DFT results

r2SCAN+SOC predicts that CsCl-type VRu has a density of states within about 0.4 eV of the Fermi level of 1.576 states/eV per atom.
HSE06 gives orthorhombic SrIr2GaSn (space group No. 67) a density of states within about 0.4 eV of the Fermi level of 0.334 states/eV per atom.
MS-PBEl predicts that cubic Ti3Si (space group No. 223) has a density of states within about 0.4 eV of the Fermi level of 1.356 states/eV per atom.
optB88-vdW predicts that an Au_Pt center in tetragonal MgLaPt (space group No. 129) (sublattice concentration 1/8) has a density of states within about 0.4 eV of the Fermi level of 0.731 states/eV per atom.
HSE06 gives cubic RuCoGaSi (space group No. 216) a density of states within about 0.4 eV of the Fermi level of 0.292 states/eV per atom.
HSE06 gives Ca4AuAg2In (space group R-3m) a density of states within about 0.4 eV of the Fermi level of 0.450 states/eV per atom.
HSE12 gives monoclinic RuPd3Ni2 (space group No. 10) a density of states within about 0.4 eV of the Fermi level of 0.744 states/eV per atom.
EV93 gives a Cd_Pt center in L1₁-ordered PtCu (dopant: Cd, 12.5%) a density of states within about 0.4 eV of the Fermi level of 0.512 states/eV per atom.